Q: What does r2SCAN+rVV10 give for P42/nmc-phase Hf0.5Zr0.5O2 whose cation sites are 6.25% Er and whose O sites are 1.56% vacant, the vacancies compensating the dopant (in-plane lattice fixed to the polar phase's (001) plane at +2% biaxial strain, most stable orientation of this phase, one Hf15Zr15Er2O63 special quasirandom structure) (remark: this method missed its lab check; the tetragonal cell is distorted, and is tetragonal only on average)?
A: The direction-averaged clamped-strain static permittivity is 17.6, the zero-frequency out-of-plane permittivity, strain-clamped, with in-plane fourfold axis is 19.3, the ε_min^S (static, smallest principal value) is 14.0, the intermediate principal value of the clamped static dielectric tensor is 18.9 and the largest principal static dielectric constant at fixed strain is 19.9.

Q: What does scalar-relativistic PBE0 give for an isolated pair of neutral Ne and Nb atoms (lowest electronic state found, spin-unrestricted) (remark: unlike r2SCAN's)?
A: The difference between the numbers of majority- and minority-spin electrons at 1.4 Å is 3.

Q: What does optB88-vdW//r2SCAN+rVV10 give for the reaction N-H* + AsH3 → N-AsH2* + H2 on amorphous Si2N2O surface terminated with 1.7 NH2, 3.4 OH and 3.4 NH groups per nm² (surface cell area 1.18 nm²) (remark: r2SCAN+rVV10 missed its lab check on barriers; its edge-sharing tetrahedra may be unusually reactive; one patch of a glass that a learned potential made; the slab has a lower form)?
A: The activation barrier from the adsorbed state is 2.06 eV and the transition-state energy relative to the separated reactants is 1.71 eV.

Q: What does rev-vdW-DF2//r2SCAN+rVV10 give for the reaction HBr(g) → HBr(surface, split or whole) on surface formed by adsorbing HBr on bare AlN(10-10) at an areal density of 4.3 nm⁻² (0.93 nm² supercell) (remark: not checked against measurements)?
A: The coverage-averaged reaction energy, 0 → this coverage is -3.33 eV and the coverage-averaged reaction energy, 3.2 nm⁻² → this coverage is -3.34 eV.

Task: estimate the r2SCAN + Boltzmann transport result for Al adatom on fcc Cu(110), one per surface cell (lateral cell area of 108 Å²) (remark: this method missed its lab check).
Answer: diffusivity of surface scattering, 1 - p (0 if perfectly specular) 0.344, surface-scattering contribution to the resistivity–thickness product per surface, thick-film limit, averaged over current directions 4.52 μΩ cm nm, dρ/d(1/t) per surface in the thick-film limit, J ∥ [1-10] 3.60 μΩ cm nm, dρ/d(1/t) per surface in the thick-film limit, J ∥ [001] 5.45 μΩ cm nm, diffuse electron scattering cross section per defect 25.4 Å² and added resistivity × thickness versus the clean surface, scaled to one defect per nm² 3.34 μΩ cm nm

Task: estimate the optB88-vdW//rev-vdW-DF2 result for the bond scission of adsorbed MoOI3 that gives MoOI2* and I* on molybdenum (321) (remark: the same calculation in rev-vdW-DF2 missed its lab check; a pose with a barely broken bond is lower; the barrier may be too low, as DFT didn't follow the whole path).
Answer: activation barrier relative to the adsorbed reactant 0.05 eV

Q: What does RPBE give for isolated Ru(ads) on biaxially strained Ir(111) (ε = −1.5%, compressive) (remark: not checked against measurements)?
A: The hopping barrier along the easiest diffusion direction is 0.227 eV.

Q: What does transition-state theory on rev-vdW-DF2//r2SCAN+rVV10 give for the reaction O-[C3H9Si]* + Hf(NO3)4 → O-Hf(NO3)3* + [C3H9Si]NO3 at a full inhibitor layer of (dimethylamino)trimethylsilane (bound by SiMe3(NMe2) + H* → SiC3H9* + C2H7N; 2.8 per nm²), less one molecule per cell, on OH-terminated amorphous SiO2 (4.1 OH nm⁻²) (A = 1.45 nm², P = 10 Pa) (remark: not checked against measurements; one patch of a glass that a learned potential made; the slab has a lower form; with estimated vibrations)?
A: The lg(r_net / s⁻¹) per site, competing pathways excluded, T = 150 °C is -18.7, the lg(r_net / s⁻¹) per site, competing pathways excluded, T = 250 °C is -15.7 and the lg(r_net / s⁻¹) per site, competing pathways excluded, T = 350 °C is -13.7.

Task: estimate the ωB97M-V//ωB97X-D3(BJ) result for the gas-phase dissociative electron attachment e⁻ + InH2(SMe) → InH(SMe) + H⁻ (remark: not checked against measurements).
Answer: E_th (thermochemical, 0 K) 2.26 eV

Q: What does transition-state theory on r2SCAN+rVV10 give for the reaction Si-CH3 + HCl → Si-Cl + CH4 of one molecule with one Si-CH3 bond in methyl-terminated OSG (SiCOH) with Me/Si ≈ 0.67 (Si27C18O45H54 cell) (one bond selected for low E_TS, r = 1.84 Å, θ(Si–C–X) = 109°/112°/112°, nearest neighbors of attacked Si: 3 O and 1 C, of leaving C: 3 H and 1 Si) (remark: not checked against measurements; the glass is a bond-switching model; may be several orders of magnitude too high; no tunnelling or back reaction)?
A: The intrinsic rate constant at 25 °C with the molecule in place at the bond (log10 of the value in s⁻¹) is -15.4 and the log10 of the reaction rate per bond in s⁻¹ at 25 °C, in equilibrium with the gas at 1 bar is -17.0.

Task: estimate the PBEsol on rescaled r2SCAN geometries result for interstitial Cl in Pd (Fm-3m) (under 1 bar of Cl2, if no compound forms) (remark: not checked against measurements; run without spin, though r2SCAN would give the crystal moments).
Answer: common logarithm of the equilibrium Cl-to-host atom ratio in solid solution at 100 °C -50.2, common logarithm of the equilibrium Cl-to-host atom ratio in solid solution at 400 °C -30.0 and common logarithm of the equilibrium Cl-to-host atom ratio in solid solution at 800 °C -20.6

Task: estimate the scalar-relativistic r2SCAN result for a single gas-phase pair of neutral Sb and Te atoms (lowest-energy spin-unrestricted solution found).
Answer: difference between the numbers of majority- and minority-spin electrons at 1.4 Å 1, difference between the numbers of majority- and minority-spin electrons at 1.5 Å 1, difference between the numbers of majority- and minority-spin electrons at 1.6 Å 1, difference between the numbers of majority- and minority-spin electrons at 1.8 Å 1, difference between the numbers of majority- and minority-spin electrons at 2 Å 1 and difference between the numbers of majority- and minority-spin electrons at 2.2 Å 1